Calculated properties

Formula  Symmetry  System  Theory  Remark  Result
tetragonal IPb5Te4  I4/m, tetragonal  -  r2SCAN  -  atomic volume 36.0 Å3/atom
tetragonal Re2Si2Y  I4/mmm, tetragonal  -  r2SCAN  -  shear modulus of elasticity 47 GPa; modulus of elasticity in tension 129 GPa
tetragonal AgLi5Sb2  P-4m2, tetragonal  (101) slab  r2SCAN  may be polar  surface formation energy 0.61 J m-2
MgScS2  R-3m  -  r2SCAN  -  magnetic moment per atom 0.00 μB/atom
monoclinic AgLaO12Ru4  C2/m, monoclinic  temperature: 300  Boltzmann equation in the hybrid HSE06  -  mode-averaged phonon linewidth normalized by frequency at room temperature with the HSE06 hybrid functional 2.0 %; HSE06 coherence fraction κC/(κP + κC) at room temperature 11 %
Al3Si  Pm-3m  (110) surface  PBEsol  -  vacuum work function 4.23 eV
Cu11Zn3GeS15  Cm  -  r2SCAN  -  atomic volume 17.9 Å3/atom
triclinic NiO3V  P-1, triclinic  -  r2SCAN+U  -  bulk modulus K 198 GPa